First-principles data

## scheelite-type NaIO4
r2SCAN meta-GGA results
total magnetic moment per atom: 0.00 μB per atom

## AcThSnI (space group R3m)
r2SCAN meta-GGA results
total magnetic moment per atom: 0.00 μB per atom

## PbBi2Se4 (space group R3m)
r2SCAN+rVV10 results
total magnetic moment per atom: 0.00 μB per atom

## CaB3C2N (space group Amm2)
HSE06 hybrid DFT results
total magnetic moment per atom: 0.00 μB per atom

## Sc2ZnSn (space group Fm-3m)
r2SCAN meta-GGA results
remark: the magnetic order is undecided
total magnetic moment per atom: 0.00 μB per atom

## Li3CuSn (space group R3m)
r2SCAN+rVV10 results
total magnetic moment per atom: 0.00 μB per atom

## SrZnH4 (space group Cmc2_1)
r2SCAN meta-GGA results
total magnetic moment per atom: 0.00 μB per atom

## Pb2CoTaO6 (space group Fm-3m)
r2SCAN+U results
total magnetic moment per atom: 0.00 μB per atom

## Sc2AsI2 (space group P-3m1)
DFT-LDA results
total magnetic moment per atom: 0.00 μB per atom

## Na2TaSbO6 (space group P2_1/c)
r2SCAN meta-GGA results
total magnetic moment per atom: 0.00 μB per atom

## MgBrCl (space group P3m1)
r2SCAN+rVV10 results
total magnetic moment per atom: 0.00 μB per atom

## Cs2RbLuF6 (space group P2_1/c)
r2SCAN meta-GGA results
total magnetic moment per atom: 0.00 μB per atom

## RaBaI2F2 (space group P4mm)
r2SCAN meta-GGA results
total magnetic moment per atom: 0.00 μB per atom

## Li2Cu3Be (space group P4/mmm)
r2SCAN meta-GGA results
total magnetic moment per atom: 0.00 μB per atom

## Mg9NiCu8Sn9 (space group P31m)
DFT (PBEsol) results
total magnetic moment per atom: 0.00 μB per atom

## WOTeCl6 (space group C2)
r2SCAN+rVV10 results
total magnetic moment per atom: 0.00 μB per atom

## NaOH·H2O (space group Cc)
r2SCAN meta-GGA results
total magnetic moment per atom: 0.00 μB per atom

## NaF (space group P4_2/m)
r2SCAN+rVV10 results
total magnetic moment per atom: 0.00 μB per atom

## Zr6OsPb2 (space group P-62m)
r2SCAN meta-GGA results
total magnetic moment per atom: 0.00 μB per atom

## Zn2P2S6 (space group C2/m)
r2SCAN+rVV10 results
total magnetic moment per atom: 0.00 μB per atom

## Y3Th2CoC2 (space group Pmmm)
r2SCAN meta-GGA results
total magnetic moment per atom: 0.06 μB per atom

## NaYPd2 (space group Fm-3m)
r2SCAN meta-GGA results
total magnetic moment per atom: 0.00 μB per atom

## PbMgSe2 (space group Pmn21)
DFT-LDA results
total magnetic moment per atom: 0.00 μB per atom

## CsUO3Cl (space group C2/m)
r2SCAN meta-GGA results
total magnetic moment per atom: 0.00 μB per atom

## W2Tc2Al11 (space group P-1)
r2SCAN meta-GGA results
total magnetic moment per atom: 0.00 μB per atom

## KBaNiGe (space group Cmcm)
r2SCAN meta-GGA results
remark: the magnetic order is undecided
total magnetic moment per atom: 0.06 μB per atom

## LuMgZn3 (space group I-4m2)
DFT (PBE) results
total magnetic moment per atom: 0.00 μB per atom

## Na5TaO5 (space group C2/c)
r2SCAN meta-GGA results
total magnetic moment per atom: 0.00 μB per atom

## RuP3 (space group Pnma)
r2SCAN meta-GGA results
total magnetic moment per atom: 0.00 μB per atom

## LiScBe2Ge2 (space group P63/mmc)
r2SCAN meta-GGA results
total magnetic moment per atom: 0.00 μB per atom

## KAcO2 (space group R-3m)
r2SCAN meta-GGA results
total magnetic moment per atom: 0.00 μB per atom

## La3Ga (space group Cmcm)
r2SCAN meta-GGA results
total magnetic moment per atom: 0.00 μB per atom